Simulation summary

r²SCAN predicts that Ca₂Ag₂SiO₅ (No. 40) has a volume per atom of 15.3 Å³ per atom. r²SCAN+rVV10 predicts that Co₅Al₂Te₃ (cobalt aluminum telluride) (No. 129) has a volume per atom of 17.8 Å³ per atom.